## BaIr2P2 [C2/c]
DFT (r2SCAN) results
CIELAB lightness L*: 71
a* coordinate in CIELAB color space: 4
b* coordinate in CIELAB colour space: 5
C*: 6

## Ca2Pd4AlGe3 [P-4m2]
DFT (r2SCAN) results
CIELAB lightness L*: 86
a* coordinate in CIELAB color space: -5
b* coordinate in CIELAB colour space: 12
C*: 13

## Hf2Pt3Au3 [R32]
DFT (r2SCAN) results
CIELAB lightness L*: 76
a* coordinate in CIELAB color space: 1
b* coordinate in CIELAB colour space: 0.00
C*: 1

## TaNbCrFe [F-43m]
DFT (r2SCAN) results
CIELAB lightness L*: 84
a* coordinate in CIELAB color space: -1
b* coordinate in CIELAB colour space: 4
C*: 4

## HfTiCoIr [F-43m]
DFT (r2SCAN) results
CIELAB lightness L*: 74
a* coordinate in CIELAB color space: -3
b* coordinate in CIELAB colour space: -2
C*: 4

## HoFeSi [P4/nmm]
DFT (r2SCAN) results
CIELAB lightness L*: 71
a* coordinate in CIELAB color space: 6
b* coordinate in CIELAB colour space: 4
C*: 7

## Sr3Au4Ga4 [Immm]
DFT (r2SCAN) results
CIELAB lightness L*: 86
a* coordinate in CIELAB color space: -1
b* coordinate in CIELAB colour space: 7
C*: 7

## YIr2B2 [Fddd]
DFT (r2SCAN) results
CIELAB lightness L*: 67
a* coordinate in CIELAB color space: -1
b* coordinate in CIELAB colour space: -6
C*: 6

## LaAuAl3 [I4mm]
DFT (r2SCAN) results
CIELAB lightness L*: 80
a* coordinate in CIELAB color space: 1
b* coordinate in CIELAB colour space: 2
C*: 2

## LaMnCuSi2 [I-4m2]
DFT (r2SCAN) results
CIELAB lightness L*: 75
a* coordinate in CIELAB color space: -1
b* coordinate in CIELAB colour space: 1
C*: 2

## Sc3WRu4 [R-3m]
DFT (r2SCAN) results
CIELAB lightness L*: 79
a* coordinate in CIELAB color space: 0.00
b* coordinate in CIELAB colour space: 2
C*: 2

## WFeRhPt [I-4m2]
DFT (r2SCAN) results
CIELAB lightness L*: 81
a* coordinate in CIELAB color space: 0.00
b* coordinate in CIELAB colour space: 0.00
C*: 0.00

## HfZr2IrAu2In3 [Amm2]
DFT (r2SCAN) results
CIELAB lightness L*: 78
a* coordinate in CIELAB color space: 0.00
b* coordinate in CIELAB colour space: 8
C*: 8

## TaMoIrPt [Pmmm]
DFT (r2SCAN) results
CIELAB lightness L*: 80
a* coordinate in CIELAB color space: 0.00
b* coordinate in CIELAB colour space: 0.00
C*: 1

## Sr5Ag3 [I4/mcm]
DFT (r2SCAN) results
CIELAB lightness L*: 86
a* coordinate in CIELAB color space: -1
b* coordinate in CIELAB colour space: 9
C*: 9

## LaRh3As [I4mm]
DFT (r2SCAN) results
CIELAB lightness L*: 78
a* coordinate in CIELAB color space: -1
b* coordinate in CIELAB colour space: 2
C*: 2

## PrAlGe [I4_1md]
DFT (r2SCAN) results
CIELAB lightness L*: 76
a* coordinate in CIELAB color space: 0.00
b* coordinate in CIELAB colour space: 6
C*: 6

## AcURu2 [R-3m]
DFT (r2SCAN) results
CIELAB lightness L*: 79
a* coordinate in CIELAB color space: 1
b* coordinate in CIELAB colour space: 3
C*: 3

## La2CuSn3 [Fmmm]
DFT (r2SCAN) results
CIELAB lightness L*: 75
a* coordinate in CIELAB color space: 1
b* coordinate in CIELAB colour space: 1
C*: 2

## Ni7As [Fm-3m]
DFT (r2SCAN) results
CIELAB lightness L*: 84
a* coordinate in CIELAB color space: 0.00
b* coordinate in CIELAB colour space: 1
C*: 1

## Cu11Ga3 [Amm2]
DFT (r2SCAN) results
CIELAB lightness L*: 88
a* coordinate in CIELAB color space: 2
b* coordinate in CIELAB colour space: 21
C*: 21

## Hf3PtAu2Zn3 [P-62m]
DFT (r2SCAN) results
CIELAB lightness L*: 79
a* coordinate in CIELAB color space: -4
b* coordinate in CIELAB colour space: 2
C*: 4

## BaAu2SiTe4 [I-42m]
r²SCAN+rVV10 results
CIELAB lightness L*: 69
a* coordinate in CIELAB color space: 0.00
b* coordinate in CIELAB colour space: 4
C*: 4

## Mg3In2Ga2 [C2/m]
DFT (r2SCAN) results
CIELAB lightness L*: 93
a* coordinate in CIELAB color space: 0.00
b* coordinate in CIELAB colour space: -1
C*: 1